## P63/mmc RhTe(10-10) on P-3m1 CaI2(0001)
r2SCAN+rVV10 with HSE06 band edges results
remark: this method failed a lab check: a barrier's change between two metals on one substrate
n-SBH: 2.11 eV
p-SBH: 2.17 eV

## Fm-3m Ag(111) on P63/mmc Na3As(0001)
r2SCAN+rVV10 results
minimum distance across the interface d_min: 2.64 Å
interface dipole barrier: 2.53 eV

## PdTe(10-10)/cubic La2O3(110)
r2SCAN+rVV10 results
remark: this method failed a lab check: work of separation
interface separation energy: 0.820 J m⁻²

## ZrO2(101) (tetragonal zirconia type)/RuAl(110) interface
r2SCAN+rVV10 results
remark: this method failed a lab check: a work of adhesion's change between two substrates
work of interfacial separation per unit area: 1.51 J m⁻²
adhesion work (no more than twice the surface energy of the metal): 1.51 J m⁻²
θ_c: 116 deg